| Compound | Space group | Functional | ΔE_f [eV/atom] |
|---|---|---|---|
| InRh3GeSe2 | R-3m, rhombohedral | DFT (r2SCAN) | -0.42 |